Simulation summary

compound, space group, case, method, remark, result
Al₃Zr, No. 139, "unsupported nanowire of diameter 0.96 nm with its axis along [110], made, D0_23, 24-atom axial repeat (Al₁₈Zr₆)", RPBE on rescaled r²SCAN geometries, this method missed its lab check on elements' work functions, work function 3.92 eV
OsSi, No. 221, "unsupported nanowire of diameter 1.15 nm with its axis along [100], made, 24-atom Os₁₂Si₁₂ repeat unit", RPBE on rescaled r²SCAN geometries, "this method missed its lab check on elements' work functions; run without spin, though it may be magnetic", work function 4.70 eV
Al₂Sc, No. 227, "suspended (111)-oriented film, 0.65 nm in thickness,, slab of 5 atomic layers cleaved to leave Al 1.64 Å above the underlying Sc plane on each face", r²SCAN, this method missed its lab check on elements' work functions, work function 4.50 eV
IrSi, Pnma, "free-standing 1.07 nm diameter [001] nanowire, 40 atoms per repeat, as Ir20Si20", PBEsol on rescaled r²SCAN geometries, this method missed its lab check on elements' work functions, work function 4.85 eV
"Ir(100) surface carrying 0.9 adsorbed sulfur atoms per nm², with no termination before adsorption", -, 1.18 nm² surface cell, RPBE//r²SCAN+rVV10, r2SCAN+rVV10 missed its lab check on level shifts, work function 5.32 eV; shift in work function (ΔΦ) caused by the surface modification -0.08 eV
ScAl, Pm-3m, "free-standing 1.85 nm thick (111) film, 19 atomic layers, both faces Al-terminated", RPBE on rescaled r²SCAN geometries, this method missed its lab check on elements' work functions, work function 4.38 eV
Os, No. 194, "suspended (0001)-oriented film, 1.08 nm in thickness,, 5 atomic planes, ordered array of 7.7 N adatoms per nm² on the upper surface", r²SCAN, this method missed its lab check on elements' work functions, work function Φ averaged over both faces 5.67 eV
Pd₂Si, No. 189, "unsupported nanowire of diameter 0.87 nm with its axis along [21̄1̄0], made, 27-atom Pd₁₈Si₉ repeat unit", r²SCAN, this method missed its lab check on elements' work functions; partly reconstructed from the ideal cut, work function 4.40 eV
TaAs, No. 109, "suspended (001)-oriented film, 1.17 nm in thickness,, 8-atomic-layer slab, asymmetric termination, ordered H adsorption on the Ta-terminated top side at a coverage of 8.4 × 10¹⁴ atoms/cm²", RPBE on rescaled r²SCAN geometries, this method missed its lab check on elements' work functions, work function Φ averaged over both faces 5.01 eV
ZrN(100) + 4.8 I/nm² (adsorbed on the bare surface), -, 0.84 nm² surface cell, r²SCAN+rVV10, -, work function 5.33 eV; shift in work function (ΔΦ) caused by the surface modification 3.04 eV
adlayer of EtCp on Al-terminated NiAl(100), -, surface cell area 1.49 nm², rev-vdW-DF2, "a forced packing, past saturation", surface work function at 5.4 adsorbates/nm² 3.59 eV; average Bader charge per adsorbate at a coverage of 5.4 nm⁻² -0.90 e
"Rh(111) surface carrying 1.3 adsorbed chlorine atoms per nm², with no termination before adsorption", -, 0.75 nm² surface cell, rev-vdW-DF2//r²SCAN+rVV10, its electronic state is in doubt; r2SCAN+rVV10 missed its lab check on level shifts; r2SCAN+rVV10's magnetism here may be an artefact, work function 5.36 eV; shift in work function (ΔΦ) caused by the surface modification -0.09 eV
TaN, No. 187, "suspended (0001)-oriented film, 1.3 nm in thickness,, ordered array of 6.7 hydrogen adatoms per nm² on the upper face of 9 atomic layers ending in tantalum on both sides", r²SCAN, this method missed its lab check on elements' work functions, work function Φ averaged over both faces 4.99 eV
"Ru(101̄0) surface carrying 2.2 adsorbed fluorine atoms per nm², with no termination before adsorption", -, 0.92 nm² surface cell, rev-vdW-DF2//r²SCAN+rVV10, not fully relaxed; r2SCAN+rVV10 missed its lab check on level shifts; r2SCAN+rVV10's magnetism here may be an artefact, work function 5.60 eV; shift in work function (ΔΦ) caused by the surface modification 0.59 eV
PdSi, Pnma, "free-standing 1.21 nm thick (010) film, 7 atomic layers", RPBE on rescaled r²SCAN geometries, this method missed its lab check on elements' work functions, work function 4.52 eV
Os₂Al₃, No. 139, "suspended (110)-oriented film, 0.66 nm in thickness,, thickness of 3 atomic planes", r²SCAN, this method missed its lab check on elements' work functions, work function 4.81 eV
ZrSi₂, No. 63, "suspended (010)-oriented film, 0.99 nm in thickness,, slab of 6 atomic layers cleaved to leave Si 2.14 Å above the underlying Zr plane on each face", r²SCAN, this method missed its lab check on elements' work functions, work function 5.40 eV
Ta₂N, No. 164, "suspended (101̄0)-oriented film, 0.44 nm in thickness,, 5-layer slab, Ta-terminated on both sides, outermost Ta–Ta interlayer spacing 0.89 Å before relaxation", r²SCAN, this method missed its lab check on elements' work functions, work function 4.57 eV
TiN(100) + 1.4 S/nm² (adsorbed on the bare surface), -, 0.71 nm² surface cell, r²SCAN+rVV10, "a rebuilt layer, which a real surface needn't reach", work function 4.66 eV; shift in work function (ΔΦ) caused by the surface modification 1.86 eV
"Mo(100) surface carrying 1.3 adsorbed bromine atoms per nm², with no termination before adsorption", -, 0.79 nm² surface cell, r²SCAN+rVV10, "a rebuilt layer, which a real surface needn't reach; r2SCAN+rVV10's magnetism here may be an artefact; this method missed its lab check on level shifts", work function 4.11 eV; shift in work function (ΔΦ) caused by the surface modification -0.04 eV
Pt₂Al₃, No. 164, "suspended (011̄2)-oriented film, 0.42 nm in thickness,, thickness of 6 atomic planes", RPBE on rescaled r²SCAN geometries, this method missed its lab check on elements' work functions, work function 4.47 eV
Al₃Sc, No. 221, "suspended (110)-oriented film, 1.3 nm in thickness,, ordered array of 4.2 oxygen adatoms per nm² on the upper face of 9 atomic layers ending in aluminum on both sides", r²SCAN, this method missed its lab check on elements' work functions, work function Φ averaged over both faces 4.02 eV
Ni, No. 225, "unsupported nanowire of diameter 0.73 nm with its axis along [100], made, 14 atoms per period", r²SCAN on rescaled PBEsol geometries, this method missed its lab check on elements' work functions, work function 4.29 eV
adlayer of HfCp on Si-terminated HfSi(210) (axes b < c < a), -, surface cell area 2.14 nm², rev-vdW-DF2, lies above a mixture of thinner and denser layers in rev-vdW-DF2, surface work function at 2.8 adsorbates/nm² 3.31 eV; average Bader charge per adsorbate at a coverage of 2.8 nm⁻² 0.30 e
"W(100) surface carrying 20.0 adsorbed fluorine atoms per nm², with no termination before adsorption", -, 0.80 nm² surface cell, r²SCAN+rVV10, "a rebuilt layer, which a real surface needn't reach; r2SCAN+rVV10's magnetism here may be an artefact; this method missed its lab check on level shifts", work function 5.97 eV; shift in work function (ΔΦ) caused by the surface modification 1.54 eV
CoSi, P213, "free-standing 0.76 nm thick (111) film, 12 atomic layers, unlike faces with the top one Co-terminated and cut 0.71 Å above the next Si layer, with 3 H atoms/nm² adsorbed in an ordered layer on the top face", r²SCAN, "this method missed its lab check on elements' work functions; magnetic here, unlike the bulk, perhaps spuriously", work function Φ averaged over both faces 4.83 eV
"Au(111) surface carrying 27.5 adsorbed fluorine atoms per nm², with no termination before adsorption", -, 0.87 nm² surface cell, rev-vdW-DF2//r²SCAN+rVV10, "a rebuilt layer, which a real surface needn't reach; r2SCAN+rVV10 missed its lab check on level shifts", work function 7.64 eV; shift in work function (ΔΦ) caused by the surface modification 2.20 eV
TaSi₂, No. 180, "suspended (0001)-oriented film, 0.87 nm in thickness,, thickness of 4 atomic planes", RPBE on rescaled r²SCAN geometries, this method missed its lab check on elements' work functions, work function 4.08 eV
"Nb(110) surface carrying 9.8 adsorbed sulfur atoms per nm², with no termination before adsorption", -, 0.92 nm² surface cell, rev-vdW-DF2//r²SCAN+rVV10, "a rebuilt layer, which a real surface needn't reach; r2SCAN+rVV10 missed its lab check on level shifts", work function 5.19 eV; shift in work function (ΔΦ) caused by the surface modification 0.47 eV
"initially bare CoSi2(111), ending in a Si-Co-Si trilayer, after adsorbing 24.6 O per nm²", -, 1.10 nm² cell, RPBE//r²SCAN+rVV10, "a rebuilt layer, which a real surface needn't reach; the slab may be too thin", work function 5.02 eV; shift in work function (ΔΦ) caused by the surface modification -0.03 eV
AuAl₂, No. 225, "suspended (111)-oriented film, 1.04 nm in thickness,, slab of 9 atomic layers cleaved to leave Al 0.87 Å above the underlying Au plane on each face", r²SCAN, this method missed its lab check on elements' work functions, work function 4.21 eV
"Ag(111) surface carrying 4.6 adsorbed bromine atoms per nm², with no termination before adsorption", -, 0.86 nm² surface cell, RPBE//r²SCAN+rVV10, r2SCAN+rVV10 missed its lab check on level shifts, work function 5.25 eV; shift in work function (ΔΦ) caused by the surface modification 0.99 eV